formula	method	remark	ΔE_rxn (species adsorbed separately) [eV]
formation of Mo((CH₃)₃CN)* and O* from MoO((CH₃)₃CN)* on the (321) surface of molybdenum	rev-vdW-DF2	this method puts whole depositions too far uphill	0.13